Simulation summary

Calculations on a Cl atom (in ClOS; bonded to S) of reacted SOCl2 (split into ClOS (on Si) and Cl (on Si)) on Si(111) with a full monolayer of H, one bound to each top Si atom (coverage 0.87 per nm²) with HSE06 ΔSCF on r2SCAN+rVV10 geometries (remark: not checked against measurements; other products may be lower; less sure, as electrons probably drifted into a level that the hole pulls down) yield a core-level Cl 2p3/2 binding-energy shift (relative to Cl bonded to S in gaseous SOCl2) of -1.80 eV. With PBEsol ΔSCF on r2SCAN+rVV10 geometries, we obtain for a Cl atom (bonded to 3 Ir of the surface) of the adsorbed product of the step WCl5 → WCl4* + Cl* on bare Ir(111) (coverage 0.98 per nm²) (remark: not checked against measurements; the product may have lower forms) a core-level Cl 2p3/2 binding-energy shift (relative to Cl bonded to H in gaseous HCl, after adding the adsorbate-free surface's work function) of -2.95 eV. Calculations on a Cl atom (bonded to Si of the surface) of reacted WCl6 (split into Cl5W (on Co and Si) and Cl (on Si)) on bare CoSi2(111), ending in a Si-Co-Si trilayer (coverage 0.91 per nm²) with PBEsol ΔSCF on r2SCAN+rVV10 geometries (remark: not checked against measurements; other products may be lower) yield a core-level Cl 2p3/2 binding-energy shift (relative to Cl bonded to W in gaseous WCl6, after adding the adsorbate-free surface's work function) of -2.14 eV. Calculations on a Cl atom (bonded to B; accepting an H bond from O; one of 3 alike) of intact adsorbed BCl3 on α-quartz SiO2(10-10) with 7.6 vicinal ≡Si-OH per nm² (coverage 0.76 per nm²) with HSE06 ΔSCF on r2SCAN+rVV10 geometries (remark: not checked against measurements) yield a core-level Cl 2p3/2 binding-energy shift (relative to Cl bonded to B in gaseous BCl3) of -1.89 eV. With r2SCAN ΔSCF on r2SCAN+rVV10 geometries, we obtain for a Cl atom (bonded to Al) of intact adsorbed AlCl3 on bare a-Al2O3 (coverage 0.90 per nm²) (remark: not checked against measurements; one small patch, and a learned potential made the glass; partly dissociated, with a bond stretched by over 18%; a bond of the surface opens) a core-level Cl 2p3/2 binding-energy shift (relative to Cl bonded to Al in gaseous AlCl3) of -1.50 eV, an initial-state part of the Cl 2p3/2 shift (relative to Cl bonded to Al in gaseous AlCl3) of -0.74 eV and a final-state (screening) part of the Cl 2p3/2 shift (relative to Cl bonded to Al in gaseous AlCl3) of -0.76 eV. With HSE06 ΔSCF on r2SCAN+rVV10 geometries, we obtain for a Cl atom (bonded to Ta; Cl-Ta 2.35 Å) of intact adsorbed TaCl5 on amorphous InGaZnO4 with 6.9 OH per nm² (coverage 0.86 per nm²) (remark: not checked against measurements; one small patch, and a learned potential made the glass; the surface is metastable, as it has a lower form; at best metastable, as a reacted form is lower; a bond of the surface opens) a core-level Cl 2p3/2 binding-energy shift (relative to Cl bonded to Ta in gaseous TaCl5, a mean over 5 such atoms) of -2.95 eV. With PBEsol ΔSCF on r2SCAN+rVV10 geometries, we obtain for a Cl atom (bonded to In of the surface) of reacted SiH2Cl2 (split into ClH2Si (on P) and Cl (on In)) on pristine InP (110) facet (coverage 0.68 per nm²) (remark: not checked against measurements; other products may be lower) a core-level Cl 2p3/2 binding-energy shift (relative to Cl bonded to Si in gaseous SiH2Cl2) of -3.84 eV. With PBEsol ΔSCF on r2SCAN+rVV10 geometries, we obtain for a Cl atom (bonded to 4 Cu of the surface) of reacted SiH2Cl2 (split into ClH2Si (on Cu) and Cl (on Cu)) on bare Cu(100) slab (coverage 0.99 per nm²) (remark: not checked against measurements; other products may be lower) a core-level Cl 2p3/2 binding-energy shift (relative to Cl bonded to Si in gaseous SiH2Cl2, after adding the adsorbate-free surface's work function) of -3.01 eV.